Calculations on VFeCoGa in F-43m, cubic ((001) biaxial strain, ε = -0.8%) with DFT (PBEsol) yield a calculated band gap of 0.00 eV.
With HSE03, we obtain for SrMgAgSn2 in I-4m2 (-3% uniaxial strain along [001]) a lowest optical phonon at the zone centre (negative if imaginary) of 34.43 cm⁻¹.
With DD-RSH-CAM, we obtain for Na₂LiAg₃C₆ in R32, rhombohedral (under uniaxial strain of +1.5% in the [11-20] direction) a calculated band gap of 4.37 eV.
With DFT (r2SCAN), we obtain for Ga₃AlBSb₅ in R3m, rhombohedral a volume of 26.8 Å³/atom.
With rVV10, we obtain for SbBr3 in P-1 (at 3 GPa) a lowest optical phonon at the zone centre (negative if imaginary) of 36.20 cm⁻¹.
Calculations on MgZn₄ in I4/m, tetragonal (same cell size and shape as MgAl₄) with hybrid DFT (HSE06) yield a calculated band gap of 0.00 eV.
With hybrid DFT (HSE06), we obtain for Hf₃Ru₆InGa₂ in Immm, orthorhombic a volume of 15.6 Å³/atom.
With hybrid DFT (HSE06), we obtain for Ba₂CuO₃ in Immm, orthorhombic (under uniaxial strain of +0.5% in the [001] direction) a calculated band gap of 0.00 eV.
With mBEEF, we obtain for MoFe₂InN in P4/mmm, tetragonal a density of states within about 0.2 eV of the Fermi level of 0.490 states/eV per atom, a spin polarisation near the Fermi level of -81.86 % and a largest spin moment on one atom of 2.323 μB.
Calculations on MgAs2O6 in P-31m with DFT (r2SCAN) yield a calculated band gap of 3.96 eV.
With DFT (r2SCAN), we obtain for CsKAuP in Ama2, orthorhombic (same cell size and shape as RbKAuP) (remark: doubtful) a static dielectric constant of 12.4.
With MS1, we obtain for Mg₂Zn₃S₄Se in Imm2, orthorhombic an electron effective mass of 0.22 m_e.